{"compound": "MnZnF4", "space_group": "Pnc2", "system": "neutral Mn interstitial, 24-atom cell", "method": "PBEsol", "remark": "not the ground state", "calculated largest energy gap near the Fermi level [eV]": 1.390, "calculated E_LUMO − E_HOMO [eV]": 1.390}
{"compound": "La6AlSb2(10-10)", "space_group": "P-62m, #189", "system": "7.3 Å slab", "method": "optB88-vdW", "calculated bandgap [eV]": 0.00}
{"compound": "MgPd6Zn5", "space_group": "Cmmm, #65", "system": "neutral V_Zn (site 2 of 3), 36-atom supercell, referenced to the pure elements", "method": "SevenNet-l3i5 (machine-learned potential)", "ΔEf [eV]": 1.51}
{"compound": "RuAgBi2O6", "space_group": "R3, #146", "method": "r2SCAN", "lattice parameter a [Å]": 5.843, "lattice constant c [Å]": 14.18}
{"compound": "Ag3In", "space_group": "I4/mmm, #139", "system": "Ga_In, dopant: Ga, 20%", "method": "PBEsol", "remark": "doubtful: the k-mesh, or the interpolation on it, may be too coarse", "DOS near EF (about ±0.4 eV) [states/eV per atom]": 0.281}
{"compound": "Ti8FeCo3In4", "space_group": "P1, #1", "method": "r2SCAN", "formation energy from the elements [eV per atom]": -0.23}
{"compound": "SnTaNbO6", "space_group": "Cm, #8", "method": "PBEsol", "formation energy from the elements [eV per atom]": -2.44}
{"compound": "VCdI4", "system": "neutral vanadium-on-I antisite defect (next to 1 Cd and 2 V) in a sheet, 36-atom host supercell", "method": "r2SCAN+D3(BJ)-ATM", "remark": "doubtful: the run may have ended in a false, metastable or unconverged electronic or spin state", "net spin magnetisation per cell [μB]": 22, "highest spin magnetic moment among all atomic sites [μB]": 2.988}
{"compound": "MgLaCu2Si2", "space_group": "C2/m, #12", "system": "Ag_Cu, 1/8 substitution", "method": "r2SCAN", "lattice parameter a [Å]": 7.229, "lattice constant b [Å]": 4.173, "lattice constant c [Å]": 7.189, "avg. dopant–NN distance (7 neighbors) [Å]": 2.668, "ΔV/V (per-atom volumes) [%]": 1.770}
{"compound": "yttrium iodide (YI3)", "system": "ultrathin sheet", "method": "vdW-DF-cx", "ionisation energy [eV]": 6.57}
{"compound": "BaTiNiAs2", "space_group": "I-4m2", "system": "(100) surface, 6.0 Å film", "method": "PBEsol", "highest spin magnetic moment among all atomic sites [μB]": 0.513}
{"compound": "Hf2MoPtSi2", "space_group": "Pmn21", "system": "V substituting for Hf (9-fold site), 1 in 8", "method": "r2SCAN", "ΔV/V (per-atom volumes) [%]": -1.396}
{"compound": "TaMo15", "space_group": "Pm-3m, #221", "system": "Nb_Mo (site 2 of 4), 1/30 substitution", "method": "r2SCAN+SOC", "DOS near EF (about ±0.4 eV) [states/eV per atom]": 0.519}
{"compound": "BaGa(100)", "space_group": "I4/mmm, #139", "system": "7.3 Å slab", "method": "r2SCAN", "WF [eV]": 2.84}
{"compound": "ilmenite cadmium metastannate", "system": "Fe_Sn, 1/8 substitution", "method": "HSE06", "calculated E_LUMO − E_HOMO [eV]": 0.000, "net spin magnetisation per cell [μB]": 4, "highest spin magnetic moment among all atomic sites [μB]": 3.745}
{"compound": "silver indium selenide (AgInSe2)", "space_group": "R-3m, #166", "system": "Au_In, 1/7 substitution", "method": "HSE06", "remark": "doubtful: it includes the strain energy of another functional's geometry", "substitution energy [eV]": 1.40}